DFT results

Task: estimate the PBE result for Nb4AsP3 (Cc) (Cc order with 38% unlike pairs) (remark: doubtful: it includes the strain energy of another functional's geometry).
Answer: energy relative to the C2 order -5.375 meV/atom